Simulation summary

## single Zr atom on freestanding monolayer 1H-MoS₂ with an O_S substitutional defect in the upper face, initial adsorption site, atom arriving from below
r2SCAN+rVV10 results
Bader charge of Zr: 1.37 e
Hirshfeld moment of Zr: 1.68 μB
net spin moment: 4 μB
shortest Zr-S distance: 2.42 Å
shortest Zr-Mo distance: 3.13 Å

## magnesium-doped HfO₂ in the polar Pca2_1 phase, Mg on 9.38% of cation sites with compensating V_O on 4.69% of O sites, fully relaxed, single Hf₂₉Mg₃O₆₁ SQS
HSE06 hybrid DFT results
remark: not checked against measurements
mean optical permittivity: 4.24

## free pair of neutral lithium and chromium atoms, most stable electronic state found
scalar-relativistic r2SCAN results
highest occupied orbital energy (0.3 Å apart): -4.78 eV
highest occupied orbital energy (0.35 Å apart): -4.84 eV
highest occupied orbital energy (0.4 Å apart): -4.98 eV
highest occupied orbital energy (0.45 Å apart): -5.20 eV
highest occupied orbital energy (0.5 Å apart): -4.91 eV
highest occupied orbital energy (0.6 Å apart): -4.55 eV

## O vacancy near the amorphous SiO₂/amorphous InGaZnO₄ interface (model 2), d = 5.7 Å from interface 2 into a-SiO₂, local coordination 2 × Si
HSE06 hybrid DFT results
remark: one site in one model; this method missed its lab check
isotropic Si-29 hyperfine coupling of the atom with the most spin (charge state +1): -1204.0 MHz

## amorphous SiCN:H dielectric whose H atomic fraction is 21% (represented by Si₄₆N₃₂C₂₆H₂₈), one HF molecule, static geometry at the minimum-energy site of one simulation cell, centre 2.01 Å from the closest atom of the guest-free glass, closest contact H···N = 1.62 Å
r2SCAN+rVV10 results
remark: the glass is a bond-switching model; for the intact gas, which may also react with the glass
harmonic wavenumber of the guest with the glass held still (highest mode): 2580 cm-1
harmonic wavenumber of the guest with the glass held still (2nd highest mode): 1020 cm-1
harmonic wavenumber of the guest with the glass held still (3rd highest mode): 980 cm-1
harmonic wavenumber of the guest with the glass held still (4th highest mode): 230 cm-1
harmonic wavenumber of the guest with the glass held still (5th highest mode): 180 cm-1
harmonic wavenumber of the guest with the glass held still (6th highest mode): 120 cm-1

## the reaction CHCHCHCHCHO* + O* → CHCHCHCHCO* + OH* on Co(0001)
rev-vdW-DF2 results
remark: not checked against measurements
reaction energy (each species adsorbed separately): 0.11 eV

## reaction Ru(EtCp)2* + H* → Ru(EtCp)* + EtCpH* on Ru(0001), EtCpH: 1-ethylcyclopentadiene
rev-vdW-DF2 results
remark: this method missed its lab check; the path may rise further; only an estimate, as no saddle converged
activation barrier from the separately adsorbed reactants: 1.51 eV

## cyclo[CCCHCH(O)CHCH](ads) on Mo(110)
rev-vdW-DF2 results
remark: this method missed its lab check; some starts fell apart, so it may be short-lived
formation energy (against H2O(g), CH4(g) and H2(g)): 4.78 eV